Calculated properties

| Formula | Space group | Case | Functional | Remark | Formation energy [eV] |
|---|---|---|---|---|---|
| Ru3Sn2S2 | #166 | neutral Sn-on-Ru antisite (Sn_Ru), 28-atom cell, from the pure elements | DFT-PBEsol | - | 0.73 |
| LaPtAlO6 | #149 | neutral Al self-interstitial (Al_i), 27-atom cell, from the pure elements | BEEF-vdW | doubtful: it includes the strain energy of another functional's geometry | -7.48 |
| Y5IrZn4 | #123 | neutral Zn-on-Y antisite (Zn_Y) (site 3 of 3), 40-atom cell, from the pure elements | DFT-PBEsol | - | 1.42 |
| VSn3S6Se2 | #8 | neutral Se-on-Sn antisite (Se_Sn) (next to 4 S and 2 Se), 24-atom cell, from the pure elements | DFT-HSE06 | doubtful: it includes the strain energy of another functional's geometry | 2.18 |